Simulation summary

formula & space group & system & functional & remark & result \\
\hline
beta-gallium(III) oxide & C2/m, monoclinic & oxygen-site nitrogen, O site surrounded by 3 Ga atoms averaging 1.87 Å away, m_tot(q = +1) = 0 μB, m_tot(q = 0) = 1 μB & DD-r2SCAN & a lower electronic state was found; the host also self-traps holes; such barriers missed their lab check, and real ones can be far lower & classical hole capture barrier at charge 0 from the configuration coordinate diagram 0.05 eV \\
wurtzite gallium nitride & - & gallium vacancy neighboring gallium-site scandium, M_tot = 3 μ_B at q = 0, M_tot = 2 μ_B at q = -1 & DFT-r2SCAN & the spin is unsure; from an extrapolated curve; such barriers missed their lab check, and real ones can be far lower & classical electron-capture energy barrier from the crossing of the configuration-coordinate curves, initial charge 0 0.98 eV; classical hole capture barrier at charge -1 from the configuration coordinate diagram 0.16 eV \\
4H-silicon carbide & - & interstitial hydrogen, total spin moment of 1 μB in the 0 charge state and 0 μB in the -1 charge state, with a metastable structure in the -1 charge state & DFT-HSE06 & one charge is never the lowest (negative U); such barriers missed their lab check, and real ones can be far lower & classical electron-capture energy barrier from the crossing of the configuration-coordinate curves, initial charge 0 0.60 eV; Marcus barrier for conduction-band electron capture by the 0 charge state 0.55 eV; classical hole capture barrier at charge -1 from the configuration coordinate diagram 0.21 eV; Marcus-theory energy barrier to hole capture, initial charge -1 0.11 eV \\
α-quartz silica & - & interstitial hydrogen, M_tot = 0 μ_B at q = +1, M_tot = 1 μ_B at q = 0 & DFT-r2SCAN & a lower electronic state was found; one charge is never the lowest (negative U); one vibration describes it poorly; from an extrapolated curve; such barriers missed their lab check, and real ones can be far lower & classical electron-capture energy barrier from the crossing of the configuration-coordinate curves, initial charge +1 0.43 eV; Marcus barrier for conduction-band electron capture by the +1 charge state 0.31 eV; Marcus-theory energy barrier to hole capture, initial charge 0 0.00 eV \\
monoclinic hafnia & - & hafnium-site technetium, M_tot = 2 μ_B at q = +1, M_tot = 3 μ_B at q = 0 & DFT-r2SCAN & from an extrapolated curve; such barriers missed their lab check, and real ones can be far lower & classical electron-capture energy barrier from the crossing of the configuration-coordinate curves, initial charge +1 0.76 eV \\
zinc-blende InP & F-43m & Au on In's site, net spin 1 μB at charge -1 and 0 μB at charge -2 & DFT-r2SCAN & from an extrapolated curve; such barriers missed their lab check, and real ones can be far lower & classical hole capture barrier at charge -2 from the configuration coordinate diagram 0.79 eV \\
IGZO (InGaZnO4) & P2/m, monoclinic & oxygen vacancy neighboring gallium-site tin, cation-ordered structure, O site coordinated by 2 Ga + 2 Zn, average distance 1.99 Å, total magnetic moment 0 μB for q = +3 and 1 μB for q = +2, metastable configuration for q = +3 & DD-r2SCAN & one charge is never the lowest (negative U); the pair isn't bound at some charges; from an extrapolated curve; such barriers missed their lab check, and real ones can be far lower & classical electron-capture energy barrier from the crossing of the configuration-coordinate curves, initial charge +3 0.20 eV \\
zinc blende SiGe & - & silicon interstitial, ordered alloy, total magnetic moment 1 μB for q = +1 and 0 μB for q = 0 & DFT-HSE06 & one charge is never the lowest (negative U); one vibration describes it poorly; from an extrapolated curve; such barriers missed their lab check, and real ones can be far lower & classical electron-capture energy barrier from the crossing of the configuration-coordinate curves, initial charge +1 0.48 eV \\
beta-Si3N4 & P63/m & Os on Si's site, net spin 1 μB at charge -3 and 2 μB at charge -4 & HISS & one charge is never the lowest (negative U); the spin is unsure; an unsure charge correction; such barriers missed their lab check, and real ones can be far lower & classical electron-capture energy barrier from the crossing of the configuration-coordinate curves, initial charge -3 0.01 eV; Marcus barrier for conduction-band electron capture by the -3 charge state 0.00 eV \\
alpha-aluminum oxide & - & aluminum-site iron, M_tot = 5 μ_B at q = 0, M_tot = 4 μ_B at q = -1 & HISS & such barriers missed their lab check, and real ones can be far lower & classical hole capture barrier at charge -1 from the configuration coordinate diagram 2.46 eV; Marcus-theory energy barrier to hole capture, initial charge -1 2.29 eV \\
monoclinic zirconium dioxide & P21/c, monoclinic & zirconium-site rhodium, M_tot = 1 μ_B at q = 0, M_tot = 0 μ_B at q = -1 & DFT-HSE06 & the host also self-traps holes; from an extrapolated curve; such barriers missed their lab check, and real ones can be far lower & classical hole capture barrier at charge -1 from the configuration coordinate diagram 0.43 eV \\
wurtzite aluminum nitride & - & nitrogen-on-aluminum antisite defect, total spin moment of 0 μB in the 0 charge state and 1 μB in the -1 charge state, with a metastable structure in the -1 charge state & DFT-HSE06 & a lower electronic state was found; such barriers missed their lab check, and real ones can be far lower & classical electron-capture energy barrier from the crossing of the configuration-coordinate curves, initial charge 0 0.01 eV; Marcus barrier for conduction-band electron capture by the 0 charge state 0.06 eV \\
ZB gallium arsenide & - & gallium-site ruthenium, M_tot = 1 μ_B at q = 0, M_tot = 2 μ_B at q = -1 & DFT-HSE06 & the spin is unsure; from an extrapolated curve; such barriers missed their lab check, and real ones can be far lower & classical electron-capture energy barrier from the crossing of the configuration-coordinate curves, initial charge 0 0.03 eV; classical hole capture barrier at charge -1 from the configuration coordinate diagram 1.19 eV \\
diamond cubic silicon & Fd-3m, cubic & manganese on a lattice site, M_tot = 3 μ_B at q = 0, M_tot = 4 μ_B at q = -1 & DD-r2SCAN & may be a broken-symmetry spin state; from an extrapolated curve; such barriers missed their lab check, and real ones can be far lower & classical electron-capture energy barrier from the crossing of the configuration-coordinate curves, initial charge 0 0.45 eV; classical hole capture barrier at charge -1 from the configuration coordinate diagram 0.75 eV \\
HfZrO4 & Pc & Pt on Hf's site, net spin 1 μB at charge -1 and 0 μB at charge -2, in a metastable form at charge -1 & DD-r2SCAN & such barriers missed their lab check, and real ones can be far lower & classical electron-capture energy barrier from the crossing of the configuration-coordinate curves, initial charge -1 1.16 eV; Marcus barrier for conduction-band electron capture by the -1 charge state 1.47 eV \\
wurtzite zinc oxide & P63mc, hexagonal & oxygen divacancy, M_tot = 0 μ_B at q = +2, M_tot = 1 μ_B at q = +1 & DFT-HSE06 & one charge is never the lowest (negative U); from an extrapolated curve; such barriers missed their lab check, and real ones can be far lower & classical electron-capture energy barrier from the crossing of the configuration-coordinate curves, initial charge +2 0.07 eV; Marcus barrier for conduction-band electron capture by the +2 charge state 0.08 eV; Marcus-theory energy barrier to hole capture, initial charge +1 0.22 eV \\